DFT results

CuIn₂AsS₂ (100) surface in I-4m2, no. 119, film 4.1 angstroms in thickness
functional: rev-vdW-DF2
electron affinity χ: 4.39 eV

CoAlCl₆, point defect Zn_Co in a sheet, 1-in-4 replacement
functional: HISS
remark: doubtful
electron affinity χ: 8.86 eV

CdSn4Se5 in I4/m, (100) surface, 14.0 Å film
functional: HSE06
electron affinity χ: 3.70 eV

ScAsSe (001) surface in Pnma, no. 62, film 13.6 angstroms in thickness
functional: HISS
electron affinity χ: 4.43 eV

Pb3S2I2 in C2/m, (110) surface, 12.3 Å film
functional: r²SCAN+SOC
electron affinity χ: 3.78 eV

AgNO3 in P21212, (001) surface, 10.2 Å film
functional: PBEsol
electron affinity χ: 4.39 eV

ordered Mg₀.₅Cd₀.₅Se₀.₅Te₀.₅ (010) surface in Cc, no. 9, film 8.8 angstroms in thickness
functional: HSE06
electron affinity χ: 3.49 eV

CdZnS2 in Pmn21, (100) surface, 3.9 Å film
functional: PBEsol
electron affinity χ: 3.56 eV